[r2SCAN+rVV10] adatom of H on the Se face on free-standing monolayer MoSSe (Janus 2H) (remark: the same atoms are lower as another defect; not checked against measurements): binding energy of the free neutral atom to the sheet (positive if bound) = 0.56 eV
[r2SCAN+rVV10] an α-In2Se3-type monolayer of Ga2Se3 in its polar form, the polar form is taken with its fourfold metal below and sixfold above, in an applied vertical field D/ε0, positive upward, atoms held fixed (remark: not checked against measurements): α_⊥/(ε_0A) (electronic polarizability normalized by area A, slope of potential step vs. field) = 8.08 Å
[HSE06 on r2SCAN geometries] magnesium oxide (MgO) in Fm3̄m, recoiling O atom, bonded to 6 Mg, 184-atom cell at 0 K, kicked about 3° off [110], 44° from pointing at a bonded neighbour, on a line that passes 0.2 Å from the O atom 3.0 Å ahead, one trajectory after a recoil of 20.6 eV (remark: not checked against measurements): max. PE over trajectory frames (perfect lattice taken as zero) = 16.06 eV
[r2SCAN+rVV10] restructured clean m-HfO₂(001) after adsorption of 8.5 HBr molecules per nm², removal of one surface atom as H2O(g), 1.05 nm² cell (remark: not checked against measurements; a rebuilt layer, which a real surface needn't reach; an upper bound): E_rem, lowest value among the sites found, any ligands sourced from the surface = 1.87 eV
[DFT (r2SCAN)] diamond cubic Si in Fd-3m, Ir on Si's site, charge +1: onsite force constant Φ_ii of the iridium atom along any direction = 18.2 eV/Å²
[r2SCAN+rVV10//rev-vdW-DF2] MoO₂F₂ adsorbed on H-precovered Mo(110) with 10.7 H atoms per nm², 1.12 nm² cell (remark: the same calculation in rev-vdW-DF2 missed its lab check on clean surfaces; it may split as it lands): adsorption energy relative to that on the clean surface (positive = destabilized) = 0.51 eV
[B2GP-PLYP-D3(BJ)//ωB97X-D3(BJ)] gas-phase dissociative electron attachment e⁻ + BH2(OtBu) → BH(OtBu)⁻ + H (remark: not checked against measurements): thermochemical threshold at 0 K = 4.42 eV
[r2SCAN ΔSCF on r2SCAN+rVV10 geometries] hydroxylated α-Al2O3(0001), with 15.3 bridging OH per nm², C atom (in C6H18N3Zr; bonded to 3 H and N; one of 6 alike) of the adsorbed product of the step O-H* + Zr(NMe2)4 → O-Zr(NMe2)3* + HNMe2, coverage 0.73 per nm² (remark: not checked against measurements; the product may have lower forms): C 1s core-level shift relative to C bonded to 3 H and N in gas-phase Zr(NMe2)4 = -1.58 eV, ΔE_B(C 1s), initial-state part (vs. C bound to 3 H and N in gas-phase Zr(NMe2)4) = -0.79 eV, final-state (screening) part of the C 1s shift (relative to C bonded to 3 H and N in gaseous Zr(NMe2)4) = -0.79 eV
[optB88-vdW//r2SCAN+rVV10] bare TiN(100), reaction BuCN → C5H8N* + H* (by C-H scission, on the surface's metal atoms; BuCN = pentanenitrile), 1.16 nm² cell (remark: r2SCAN+rVV10 missed its lab check on barriers): activation energy from the adsorbed state = 1.43 eV, E_TS relative to the separated reactants = 0.38 eV
[DFT (r2SCAN)] amorphous indium-zinc oxide (5:1 In:Zn), In atom (neighbours O at 2.01, 2.07, 2.08 and 2.13 Å; nearest metal In at 3.19 Å; 2.87 Å from the defect) at an O vacancy (charge +1; the missing O was bonded to 3 In and 1 Zn; nearest metals In at 1.7 Å, Zn at 2.4 Å, In at 2.7 Å, In at 2.9 Å and In at 2.9 Å) (remark: a learned potential made the glass; it may ionize in a larger cell; this form is never the stable one in HSE06): s-orbital spin population in the atom's PAW sphere = 0.006 electrons, p-orbital spin population in the atom's PAW sphere = -0.001 electrons, spin-up minus spin-down d occupation in the atom's PAW sphere = 0.000 electrons
[PBE0-D3(BJ)] gas-phase reaction TiH(NMe2)3 → Ti(NMe2)2 + HNMe2: transition-state imaginary wavenumber (magnitude) = 966 cm^-1, internuclear distance of the partially broken Ti-H bond in the activated complex = 1.871 Å, internuclear distance of the partially broken Ti-N bond in the activated complex = 1.987 Å, length of the incipient N-H bond at the first-order saddle point = 1.241 Å
[PBEsol ΔSCF on r2SCAN+rVV10 geometries] bare monoclinic ZrO2(-111), surface Zr atom (bonded to 6 O, and to Cl of the adsorbate; 1.3 Å below the adsorbate-free surface's top heavy atom) beside reacted HCl (split into Cl (on Zr) and H (on O)), coverage 0.75 per nm² (remark: its lab check passed, but had no case like this; other products may be lower; less sure for a transition metal in a compound): Zr 3d5/2 binding energy shift relative to the substrate peak = 0.06 eV
[r2SCAN+rVV10] a shorted capacitor of tetragonal (P4mm) PbTiO3 (001) between Ir-ended IrAl(001) electrodes, 16 cation planes thick, ending in TiO2 below and PbO above, CsCl-type IrAl strained to fit the film, abrupt single-domain model, polarized toward the top interface, planes counted from the interface that the polarization points away from (remark: not checked against measurements; the electrode is strained by up to 8.3%): out-of-plane polar cation–anion displacement δ_z in cation plane 7 = 0.34 Å, out-of-plane polar cation–anion displacement δ_z in cation plane 8 = 0.47 Å, out-of-plane polar cation–anion displacement δ_z in cation plane 9 = 0.34 Å, out-of-plane polar cation–anion displacement δ_z in cation plane 10 = 0.47 Å, out-of-plane polar cation–anion displacement δ_z in cation plane 11 = 0.34 Å, out-of-plane polar cation–anion displacement δ_z in cation plane 12 = 0.47 Å
[rev-vdW-DF2] ethyl alcohol adsorbed on an uncovered tantalum (110) surface, coverage 0.81 per nm², intact (remark: at best metastable, as a reacted form is lower in r2SCAN+rVV10): shortest adsorbate–surface O–Ta distance = 2.38 Å
[LDA on r2SCAN+rVV10 geometries] 180° domain wall on the (112̄0) plane in wurtzite InN, the armchair inversion boundary, at +2% biaxial strain across the polar axis (remark: not checked against measurements; one structure has almost no gap): domain wall formation energy per unit area = 231.7 mJ/m², barrier to domain-wall propagation by one step, whole wall moving together = 168.5 mJ/m²
[r2SCAN+rVV10] a-Si₃N₄ surface bearing 4.3 NH₂ groups and 4.3 NH groups per nm², reaction WF6 → WF5* + F* at a full inhibitor layer of acetic acid (bound by AcOH + NH2* → C2H3O2* + NH3; 4.3 per nm²), 1.16 nm² cell (remark: not checked against measurements; its edge-sharing tetrahedra may be unusually reactive; one patch of a glass that a learned potential made; the slab has a lower form): E_TS relative to the separated reactants = -0.21 eV, activation energy from the adsorbed state = 0.29 eV, shift of the transition-state energy by the inhibitor, inhibited less uninhibited surface, each at its best site = 0.33 eV, final-state energy with products adsorbed, relative to reactants at infinite separation = -0.97 eV